Simulation summary

Compound	Space group	Method	Calculated excess of the least direct gap over the band gap by G0W0, before the exciton [eV]
C22H4O2F8	P-1	G₀W₀@r2SCAN	0.09
ZnTaO₃	P1̄	G₀W₀@r2SCAN	0.10
RbGeBr3	Pna21	G₀W₀@r2SCAN	0.00
Ba3Sr4O7	C2/m	G₀W₀@r2SCAN	0.01
GaAlO3	R32	G₀W₀@r2SCAN	0.16
ZnTa₂N₄	Fd3̄m	G₀W₀@r2SCAN	0.00
Mg3WN4	Pmn21	G₀W₀@r2SCAN	0.22